When a sheet of In4Te2SeS (space group Pm) (1 layer) is calculated with r2SCAN+SOC, the average electron effective mass is 0.23 mₑ.

We ran r2SCAN+D3(BJ) on a Pb-on-Sb substitution (Pb<sub>Sb</sub>) (3-fold site) in Sb<sub>2</sub>S<sub>3</sub> (diantimony trisulfide) (space group C2/m) (1 in 12) and found that its cell parameter a is 14.69 Å, its b is 3.812 Å, its c-axis lattice parameter is 8.988 Å, its average distance from the dopant site to its 3 nearest neighbors is 2.751 Å and its relative change in volume per atom is -0.990 %.

When SnSi<sub>2</sub>CGe<sub>2</sub> (space group Imm2) is calculated with LDA, the E<sub>f</sub> is 0.19 eV per atom.

When the (010) face of BaPI (space group Cc) (12.7 Å film) is calculated with revPBE+D3(BJ) (remark: doubtful: the cells may differ in a second way, such as a distortion that only some of them made, so their differences needn't come from the stated change), the ionisation energy is 3.93 eV.

When a P-on-S substitution (P<sub>S</sub>) in SnS<sub>2</sub> (stannic sulfide) (space group I4<sub>1</sub>/amd) (1 in 16) is calculated with LDA (remark: doubtful), the total magnetization of the cell is 0.323 Bohr magnetons and the maximum local spin moment is 0.141 Bohr magnetons.

We ran GFN1-xTB (tight binding) on bct elemental silicon (space group I4/mmm) and found that its Hill shear modulus is 34.81 GPa, its aggregate Young's modulus Y (VRH) is 90.85 GPa, its elastic constant C<sub>11</sub> is 120.8 GPa, its elastic constant C<sub>12</sub> is 52.87 GPa, its elastic constant C<sub>13</sub> is 49.50 GPa and its elastic constant C<sub>33</sub> is 157.1 GPa. When Si (Fd-3m) is measured, the shear modulus is 66.2 GPa. When Si (phase not stated) is measured, the Young's modulus is 164 GPa (polycrystal, indentation modulus, as-grown fluidized-bed granules, nanoindentation).

When the (100) face of AgCu<sub>2</sub>Sn (space group Pmn2<sub>1</sub>) (4.4 Å film) is calculated with PBE (remark: doubtful), the mean density of states in a window of roughly ±0.2 eV centred on E<sub>F</sub> is 0.391 states/eV per atom.

When the (100) face of In<sub>3</sub>AsSb<sub>2</sub> (space group I-4m2) (9.0 Å film) is calculated with WC, the ionisation energy is 4.50 eV.

We ran HSE06 on NaAgClBr (space group R3m) and found that its calculated lowest direct band-gap energy E<sub>dir</sub> is 3.706 eV.

We ran PBE on Hf<sub>2</sub>ZrTa<sub>3</sub>N<sub>6</sub> (space group P-62m) and found that its E<sub>f</sub> is -1.34 eV per atom.

When Hg2Zn2S3Se (space group P3m1) is calculated with PET-MAD-S 1.6 (machine-learned potential), the E<sub>f</sub> is -0.56 eV per atom.

When Cd<sub>2</sub>ZnSeTe<sub>2</sub> (space group Imm2) is calculated with Stillinger-Weber (force field), the highest Γ-point phonon frequency of the simulation cell is 290.0 cm-1.